Computed values

transition-state theory on optB88-vdW//r2SCAN+rVV10 run on methylated amorphous SiO2 (a model of SiOCH), with 2.8 Si-CH3 and 1.4 OH per nm², butyltrihydroxysilane adsorbed, 1.45 nm² cell (remark: not checked against measurements; one patch of a glass that a learned potential made; the slab may have a lower form) finished: activation energy of non-dissociative desorption at 250 °C (Arrhenius) = 1.26 eV, lg(k_des/s⁻¹), molecular desorption, T = 150 °C = 4.8, lg(k_des/s⁻¹), molecular desorption, T = 250 °C = 7.7, lg(k_des/s⁻¹), molecular desorption, T = 350 °C = 9.6, lg(k_des/s⁻¹), molecular desorption, T = 450 °C = 11.0
transition-state theory on HSE06-D3(BJ)//r2SCAN+rVV10 run on bare amorphous Al2O3 substrate, aniline adsorbed, slab cell with a surface area of 1.11 nm² (remark: not checked against measurements; one patch of a glass that a learned potential made) finished: activation energy of non-dissociative desorption at 250 °C (Arrhenius) = 1.74 eV, lg(k_des/s⁻¹), molecular desorption, T = 150 °C = -2.7, lg(k_des/s⁻¹), molecular desorption, T = 250 °C = 1.3, lg(k_des/s⁻¹), molecular desorption, T = 350 °C = 3.9, lg(k_des/s⁻¹), molecular desorption, T = 450 °C = 5.9
transition-state theory on optB88-vdW//r2SCAN+rVV10 run on amorphous HfO2 with 6.7 OH per nm², BCl3 adsorbed, 1.19 nm² cell (remark: not checked against measurements; includes a surface proton's move; one patch of a glass that a learned potential made) finished: activation energy of non-dissociative desorption at 250 °C (Arrhenius) = 2.01 eV, lg(k_des/s⁻¹), molecular desorption, T = 150 °C = -6.6, lg(k_des/s⁻¹), molecular desorption, T = 250 °C = -2.0, lg(k_des/s⁻¹), molecular desorption, T = 350 °C = 1.1, lg(k_des/s⁻¹), molecular desorption, T = 450 °C = 3.3
transition-state theory on rev-vdW-DF2//r2SCAN+rVV10 run on bare (0001) face of ruthenium, bis(ethylcyclopentadienyl)ruthenium adsorbed on a full inhibitor layer of butylphosphonic acid (bound by BuPO3H2 → PC4H10O3* + ½ H2; 5.7 per nm²), less one molecule per cell,, slab cell with a surface area of 1.57 nm² (remark: not checked against measurements; the reference layer relaxed to a lower form; with estimated vibrations) finished: activation energy of non-dissociative desorption at 250 °C (Arrhenius) = 0.56 eV, lg(k_des/s⁻¹), molecular desorption, T = 150 °C = 11.5, lg(k_des/s⁻¹), molecular desorption, T = 250 °C = 12.8
transition-state theory on r2SCAN+rVV10 run on pristine TiN(100), bis(ethylbenzene)molybdenum adsorbed on a full inhibitor layer of bis(dimethylamino)dimethylsilane (bound by SiMe2(NMe2)2 → SiC4H12N* + C2H6N*; 1.1 per nm²), less one molecule per cell,, slab cell with a surface area of 1.78 nm² (remark: not checked against measurements; a structure isn't fully relaxed; with estimated vibrations) finished: activation energy of non-dissociative desorption at 250 °C (Arrhenius) = 0.90 eV, log10 of the desorption prefactor of the molecularly adsorbed species in s⁻¹ at 250 °C = 18.7, lg(k_des/s⁻¹), molecular desorption, T = 150 °C = 7.9, lg(k_des/s⁻¹), molecular desorption, T = 250 °C = 10.0, lg(k_des/s⁻¹), molecular desorption, T = 350 °C = 11.4
transition-state theory on rev-vdW-DF2//r2SCAN+rVV10 run on bare (110) face of molybdenum, MoCl5 adsorbed on a full inhibitor layer of trimethoxy(propyl)silane (bound by Si(nPr)(OMe)3 → SiC5H13O2* + CH2O* + ½ H2; 2.0 per nm²), less one molecule per cell,, slab cell with a surface area of 1.54 nm² (remark: not checked against measurements; its electronic state is in doubt; with estimated vibrations) finished: activation energy of non-dissociative desorption at 400 °C (Arrhenius) = 6.60 eV, lg(k_des/s⁻¹), molecular desorption, T = 250 °C = -45.6, lg(k_des/s⁻¹), molecular desorption, T = 400 °C = -31.4, lg(k_des/s⁻¹), molecular desorption, T = 550 °C = -22.4
transition-state theory on optB88-vdW//r2SCAN+rVV10 run on bare (110) face of tungsten, tetrakis(dimethylamido)hafnium adsorbed, slab cell with a surface area of 1.13 nm² (remark: not checked against measurements) finished: activation energy of non-dissociative desorption at 250 °C (Arrhenius) = 3.34 eV, lg(k_des/s⁻¹), molecular desorption, T = 150 °C = -15.9, lg(k_des/s⁻¹), molecular desorption, T = 250 °C = -8.3, lg(k_des/s⁻¹), molecular desorption, T = 350 °C = -3.2, lg(k_des/s⁻¹), molecular desorption, T = 450 °C = 0.5
transition-state theory on rev-vdW-DF2//r2SCAN+rVV10 run on bare tetragonal W2N(001), of the β-Mo2N type, aniline adsorbed, slab cell with a surface area of 1.46 nm² (remark: not checked against measurements; its electronic state is in doubt; the slab has a lower form) finished: activation energy of non-dissociative desorption at 250 °C (Arrhenius) = 3.05 eV, lg(k_des/s⁻¹), molecular desorption, T = 150 °C = -17.2, lg(k_des/s⁻¹), molecular desorption, T = 250 °C = -10.3, lg(k_des/s⁻¹), molecular desorption, T = 350 °C = -5.6, lg(k_des/s⁻¹), molecular desorption, T = 450 °C = -2.2